Computed values

| Formula | Symmetry | System | Method | Remark | Frequency below which phonons contribute 50% of κL [THz] | Phonon mean free path (MFP) at which cumulative κ reaches 50% of the total [nm] |
|---|---|---|---|---|---|---|
| cubic ZnSe | - | P on the Se site, defects of charge -1 at 1×10²⁰ cm⁻³, 300 K, single-mode relaxation time approximation, no scattering by free electrons or holes | r²SCAN + T-matrix and Boltzmann transport | this method missed its lab check on dopants that give free carriers; the defect's scattering is probably a little low | 1.3 | 120 |
| α-Ge | - | Fe in an interstitial position, charge state 0, 2 unpaired spins, defect concentration 1e20 cm⁻³, at 300 K in the relaxation time approximation | r²SCAN + T-matrix and Boltzmann transport | this method missed its lab check; leaves out scattering by the defect's spin or reorientation; sensitive to a small gap between the defect's levels | 1.1 | 660 |
| diamond cubic Si | #227 | substitutional Ba impurity, charge state +1, 1 unpaired electron, off-center Ba, free-carrier scattering neglected, defect concentration 1×10²⁰ cm⁻³, T = 300 K, RTA | HSE06 (partly with r²SCAN force constants) + T-matrix and Boltzmann transport | the same calculation in r2SCAN missed its lab check on dopants that give free carriers; leaves out scattering by the defect's spin or reorientation; from a small supercell, whose images affect the defect strongly; rough, as an atom is too loosely held to be harmonic | 3.1 | 45 |